First-principles data

Crystal, Symmetry, System, Method, Remark, Result
step HCOOH* + O* → HCOO* + OH* on Mo(110) with a preadsorbed O coverage of 6.2 nm⁻², -, A = 1.12 nm², r2SCAN+rVV10//rev-vdW-DF2, not checked against measurements, "reaction energy relative to isolated adsorbed species, without coadsorbate interactions -0.32 eV"
Al3Ti, #139, "free-standing [001] nanowire (d = 0.75 nm), D0_22, 24-atom repeat unit (Al18Ti6)", RPBE on rescaled r2SCAN geometries, not checked against measurements; partly reconstructed from the ideal cut, energy per atom relative to the bulk crystal at 0 K 0.901 eV atom⁻¹; effective surface energy γ_eff at 0 K (excess energy per nominal area) 1.68 J/m^2
4H-SiC, P63mc, "Hg on Si's site, 4H polytype, charge -1, spin 1/2, on the hexagonal site of Si, about C1 symmetry, nucleus: Si with 4 C at 1.85 to 1.90 Å, 5.01 Å from the atom with the most spin", DD-PBE0 on HSE06 geometries, -, site spin magnetisation (Voronoi-cell integration) 0.015 electrons
cubic Y2O3, -, "Al substituting for Y neighboring Hf substituting for Y (Al_Y–Hf_Y), charge 0, spin 1/2, on the Y site with 6 O at a mean 2.28 Å and the Y site with 6 O at a mean 2.28 Å, about C1 symmetry, nucleus: Y with 6 O at 2.30 to 2.36 Å, 3.77 Å from the atom with the most spin", r2SCAN on HSE06 geometries, -, site spin magnetisation (Voronoi-cell integration) 0.152 electrons
"La,Ta-codoped polar orthorhombic ZrO2 (Pca2₁) with 6.25% La and 6.25% Ta on the cation sites", -, "ε_xx = ε_yy = 0% referred to the polar phase's (001) plane, this phase's own lowest-energy orientation, one SQS realization, Zr28La2Ta2O64", r2SCAN+rVV10, -, effective coordination number of O 3.3; mean bond length of oxygen atoms 2.144 Å
hydroxylated (001) surface of anatase TiO2 with 4.7 terminal OH groups per nm², -, "C atom (in C9H24N3Ti; bonded to 2 H, N and C; one of 3 alike) of the adsorbed product of the step O-H* + Ti(NEtMe)4 → O-Ti(NEtMe)3* + HNEtMe, adsorbed at an areal density of 0.78/nm²", HSE06 ΔSCF on r2SCAN+rVV10 geometries, "its lab check passed, but had no case like this; the real surface's full reconstruction is left out; the product may have lower forms", binding energy E_b of the carbon 1s level with respect to the vacuum level of the surface without adsorbates (calibrated to one measured line) 290.66 eV
alpha-Al2O3, R-3c, "Os on Al's site, charge +2, spin 3/2, about C3 symmetry, nucleus: Al with 6 O at 1.84 to 1.96 Å, 3.33 Å from the atom with the most spin, mean of 3 alike", r2SCAN on HSE06 geometries, the isotropic part lacks core polarization, ²⁷Al isotropic hyperfine coupling constant 3.70 MHz; ²⁷Al dipolar hyperfine coupling b (A_∥ = a_iso + 2b) 0.86 MHz
substitutional N on the O site in amorphous Ga-Zn-O (Ga:Zn = 2:1), -, "O site, originally CN = 3 with r(O–Ga) = 1.82, 1.95 Å and r(O–Zn) = 1.98 Å, E_C − E_F = 0, w.r.t. ½N2 and ½O2", r2SCAN, "a learned potential made the glass; not checked against measurements, and a related check on crystals missed; a single hole may be bound too weakly; one site in one model", E_f (q = 0) 4.24 eV
gaseous SiMe2(nBu), -, name: butyldimethylsilicon, G0W0@ωB97X-D3(BJ)//ωB97X-D3(BJ), not checked against measurements, "IE of occupied level 19, numbered from the top with degenerate levels merged 22.5 eV; IE of occupied level 20, numbered from the top with degenerate levels merged 23.3 eV; IE of occupied level 21, numbered from the top with degenerate levels merged 25.2 eV"
bare C54-TiSi2(001), -, "C atom (in C2H6Al; bonded to 3 H and Al, and to Ti of the surface) of reacted AlHMe2 (split into C2H6Al (on Si and Ti) and H (on Si and Ti)), coverage 0.64 per nm²", r2SCAN ΔSCF on r2SCAN+rVV10 geometries, "not checked against measurements; the thin slab distorts; the surface is metastable, as it has a lower form; other products may be lower", "core-level C 1s binding-energy shift (relative to C bonded to 3 H and Al in gaseous AlHMe2, after adding the adsorbate-free surface's work function) -1.59 eV; initial-state part of the C 1s shift (relative to C bonded to 3 H and Al in gaseous AlHMe2, after adding the adsorbate-free surface's work function) 1.00 eV; final-state (screening) part of the C 1s shift (relative to C bonded to 3 H and Al in gaseous AlHMe2, after adding the adsorbate-free surface's work function) -2.59 eV"
monoclinic ZrO2, -, "C substituting for O neighboring Sc substituting for Zr (C_O–Sc_Zr), charge 0, spin 1/2, on the O site with 3 Zr at a mean 2.09 Å, about C1 symmetry, nucleus: C with 1 O at 1.41 Å, 3 Zr at 2.22 to 2.81 Å and 1 Sc at 2.30 Å, part of the defect and with the most spin", PBEsol on HSE06 geometries, this charge is never the stable one, isotropic ¹³C hyperfine coupling constant 52.1 MHz; b(¹³C) (where A∥ = a + 2b) 52.2 MHz; site spin magnetisation (Voronoi-cell integration) 0.572 electrons
amorphous In-Ga oxide (In:Ga = 2:1), -, "In atom (bonded to 6 O; to 5 O without the defect; 3.45 Å from the defect) at an O vacancy with one H 2.8 Å away (charge -1; as H on metal; the missing O was bonded to 2 In and 2 Ga; the metals nearest to the vacant site are In at 1.8 Å, Ga at 1.9 Å, In at 2.2 Å, Ga at 2.5 Å and Ga at 3.6 Å)", r2SCAN, "not checked against measurements; a learned potential made the glass; metals trap two of the electrons, and in HSE06 such forms are almost never as stable as charge +1; includes a lasting rearrangement of the glass; without the cell's charged background, about 0.2 eV higher per unit of positive charge; with the core hole its sign may differ", initial-state indium 1s core-electron binding energy minus its mean value in the film without defects 0.43 eV; defect-induced initial-state shift in the In 1s binding energy of the same atom 0.38 eV
CO2(ads) → CO(ads) + O(ads) on Rh(211) at an O precoverage of 7.5 nm⁻², -, A = 1.07 nm², r2SCAN+rVV10//rev-vdW-DF2, "the same calculation in rev-vdW-DF2 missed its lab check on clean surfaces' barriers; the barrier may be too high, as the path starts above the reactants' lowest state; the layer rearranges into a higher form than its reference, and a lower one may exist; the slab's lower magnetic state isn't used; it binds differently on the clean surface", "transition-state energy relative to that on the clean surface, both referenced to the gas phase 0.99 eV"
wurtzite AlN with Zn on 8.33% of the cation sites and Ti on 8.33% of the cation sites, -, "(0001) film at 0% biaxial strain, one quasi-random Al40Zn4Ti4N48 cell, uniform polarization reversal through the layered hexagonal structure", r2SCAN+rVV10, not checked against measurements, polarisation switching barrier 355.5 meV per formula unit; energy difference between the reversed and initial states at fixed dopant positions 3.8 meV per formula unit; P_s = ΔP/2 along the c axis 130.6 μC cm⁻²
(100)-oriented Si slab with a 2×1 reconstruction and every dimer atom singly terminated by Br, -, "one impact of a neutral 25 eV Cl atom, θ_i = 0°, b = 0.93 Å from Br at +2.1 Å and 0.70 Å from Si at 0 Å relative to the top, T_slab = 0 K", r2SCAN molecular dynamics, "one trajectory, not a mean", kinetic energy of the remaining atoms at the end of the simulation (447 fs) 6.04 eV; final ΔE_pot (t = 447 fs) 7.21 eV; total energy absorbed by the damping that represents the bulk at the final time of 447 fs 5.48 eV
monoclinic HfO2, -, "C substituting for O neighboring Sc substituting for Hf (C_O–Sc_Hf), charge +1, at a 3-fold site of O, C1 symmetry, local vibrational mode: the only one, mainly a stretch of O-C", r2SCAN, the ground state's spin is unsure, proportion of the vibrational mode's kinetic energy localised on the carbon of the defect 0.61; fraction of the mode's kinetic energy on one O atom 1.32 Å from the defect C atom 0.38
the reaction SiH4* → SiH3* + H* on Si-terminated tetragonal WSi2(112) precovered with 6.4 Br per nm², -, 1.24 nm² cell, harmonic transition-state theory on optB88-vdW//rev-vdW-DF2, the same calculation in rev-vdW-DF2 missed its lab check on clean surfaces' barriers; the surface itself rearranges; the layer has a lower arrangement that the search missed, log10(k_f/s⁻¹) at 200 °C 2.5; log10(k_f/s⁻¹) at 300 °C 4.0; log10(k_f/s⁻¹) at 400 °C 5.0
silicon dangling bond with three oxygen back bonds near the interface between SiO2 and Si(001) (model 2), -, "2.6 Å into the amorphous SiO2 from interface 1, total charge +1, reaction: Si-H → bare Si + H on a nearby anion", HISS + transition-state theory with a kT/h prefactor, one path at one site in one model; the products have a lower arrangement; the same calculation in HSE06 missed its lab check, log10(k_rev/s⁻¹) with zero-point energy correction at 125 °C 1.8; log10(k_rev/s⁻¹) with zero-point energy correction at 400 °C 6.6
2H-MoTe2 (P63/mmc) with N on 6.25% of the Te sites (1.6×10²¹ cm⁻³), -, "bulk layered crystal, periodic array of neutral dopants, at the undoped r2SCAN+rVV10 lattice, no spin-orbit coupling", TASK on r2SCAN+rVV10 geometries, not checked against measurements, energy shift on doping of the lowest component of the split conduction band minimum 0.137 eV; unfolding weight of the lowest-energy CBM sublevel 59 %; ΔE of the second-lowest split CBM level (doped minus undoped) 0.308 eV; unfolded spectral weight of the second-lowest component of the split conduction band minimum 7 %
a free-standing (100) film of 6 cation layers cut from antipolar orthorhombic (Pbca) Hf0.5Zr0.5O2, -, "indexed on a 10.0 × 5.2 × 5.1 Å cell, Hf and Zr in alternate planes, with 1 NH3 taken up on each face per 27 Å² cell", r2SCAN on r2SCAN+rVV10 geometries, not checked against measurements, "E_surf (mean of both faces, relative to the crystal and free NH3 at 0 K) 1.08 J/m^2; energy above the monoclinic bulk (space group P21/c), with NH3 referenced to the free molecule at 0 K 339.2 meV per cation; energy of the uncleaved crystal above the bulk monoclinic phase (space group P21/c) 40.9 meV per cation"
H3PO4-aided breaking of the Si-Si bond by H2O under aqueous conditions in silicon modeled as the cluster SiH2F-SiH3, -, "3 extra explicit H2O, [etchant] = 1 M, associative alternative to the lowest pathway found", ωB97M-V/SMD//B3LYP-D4, this method missed its lab check, "effective activation Gibbs energy at 25 °C (maximum rise above the lowest preceding minimum, reactants included) 106.9 kJ/mol"
α-cristobalite SiO2(101) with a single-silanol density of 4.9 nm⁻², -, "band of the umbrella of SiH3 bonded to O (mixed with the Si-O stretch of O bonded to Hf and Si; one mode per cell) at the reacting site after the step Hf-O-H* + SiH3(NiPr2) → Hf-O-SiH3* + HNiPr2 (earlier: HfCl4 binds at O-H and loses Cl as HCl, then H2O replaces the grafted group's Cl with OH, releasing HCl (three times)), simulation cell of 1.6 nm²", rev-vdW-DF2, such values missed their lab check in r2SCAN+rVV10; the product may have lower forms, vibrational frequency in the harmonic approximation 941 cm^-1
BN, F-43m, "Cu on B's site, charge +1, spin 3/2, about Td symmetry, nucleus: Cu with 4 N at 1.80 Å, part of the defect and with the most spin", PBEsol on HSE06 geometries, -, site spin magnetisation (Voronoi-cell integration) 0.780 electrons
isolated Ir adatom on monolayer WS2 under 3% biaxial tensile strain, -, -, transition-state theory on r2SCAN+rVV10, this method missed its lab check on barriers, "rate constant k_hop(25 °C) per path, easiest direction 1.1e-07 s⁻¹; rate constant k_hop(100 °C) per path, easiest direction 0.0011 s⁻¹; rate constant k_hop(250 °C) per path, easiest direction 41 s⁻¹; rate constant k_hop(400 °C) per path, easiest direction 14000 s⁻¹"